compound	case	theory	remark	result
dissociation of adsorbed SiF₂I₂ into SiFI₂* and F* on Si-terminated C54 TiSi₂(111)	-	harmonic transition-state theory on RPBE//rev-vdW-DF2	a lower path, on which other bonds change too, may exist; only an estimate, as no saddle converged	log10 of the reverse reaction rate per site in s⁻¹ at unit coverages and 300 °C 0.0; log10 γ at 300 °C, γ = reaction probability per gas-surface collision -15.8
reaction Ru(cod)(CO)3* → Ru(CO)3* + cod* on Ru(0001)	cod: 1,5-cyclooctadiene	harmonic transition-state theory on r2SCAN+rVV10//rev-vdW-DF2	the same calculation in rev-vdW-DF2 missed its lab check on barriers	log10 of the reverse reaction rate per site in s⁻¹ at unit coverages and 300 °C -10.1; log10 γ at 300 °C, γ = reaction probability per gas-surface collision 0.0
IrH(PF$_3$)$_4$* dissociation to Ir(PF$_3$)$_4$* + H* on Si-terminated IrSi(011) (cell axes ordered b < a < c)	-	harmonic transition-state theory on RPBE//rev-vdW-DF2	the barrier may be too low, as DFT didn't follow the whole path	log10 of the reverse reaction rate per site in s⁻¹ at unit coverages and 300 °C 10.4; log10 γ at 300 °C, γ = reaction probability per gas-surface collision -17.2
the reaction NbBr2* → NbBr* + Br* on Si-terminated NbSi2(10-12)	-	harmonic transition-state theory on r2SCAN+rVV10//rev-vdW-DF2	the same calculation in rev-vdW-DF2 missed its lab check on barriers	log10 of the reverse reaction rate per site in s⁻¹ at unit coverages and 300 °C 8.3